Simulation summary

## Ba2 Br1 O3 Tl1 (space group P4/nmm)
r2SCAN meta-GGA results
computed band gap: 0.42 eV

## Bi2 Br1 O4 Tl1 (space group P4/mmm)
DD-RSH-CAM with spin-orbit coupling results
computed band gap: 2.45 eV

## Ba5 Cd1 Pt2 (space group I4/mcm)
r2SCAN meta-GGA results
computed band gap: 0.00 eV

## K2Be5H12 (space group P1)
HSE06 hybrid DFT results
computed band gap: 4.72 eV

## K1 Sc1 Te2 (space group R-3m)
r2SCAN+rVV10 results
computed band gap: 1.08 eV

## Ga3 Tb5 (space group I4/mcm)
r2SCAN meta-GGA results
remark: 4f levels left out
computed band gap: 0.00 eV

## Lu2 O4 Pb1 (space group Pnma)
DD-r2SCANH with spin-orbit coupling results
computed band gap: 4.07 eV

## delafossite AgTaN2 (space group R-3m)
r2SCAN+rVV10 results
computed band gap: 1.15 eV

## KBOC (K3B6O10Cl) (space group R3m)
DD-r2SCANH results
computed band gap: 9.24 eV

## KFeF4 (space group P21/c)
HSE06 hybrid DFT results
computed band gap: 4.86 eV

## O5 Pb1 Te1 Th1 (space group Cm)
r2SCANh results
computed band gap: 3.69 eV

## Fe3 Mn1 O5 (space group Cmcm)
r2SCAN+U+rVV10 results
computed band gap: 0.54 eV